Simulation summary

[HSEsol+SOC] ScPtAuAl (#216): average volume per atom = 16.3 Å³/atom
[DFT-r2SCAN] Sc₃TiP₂ (#194), under 6 GPa pressure: average volume per atom = 19.1 Å³/atom
[PET-OMAD-S (machine-learned potential)] ReSnTeS₂Se (#8), under biaxial strain of -1.5% in the (010) plane: average volume per atom = 23.0 Å³/atom
[PET-OMAD-S (machine-learned potential)] Ru₂RhAl₃ (#123): average volume per atom = 13.1 Å³/atom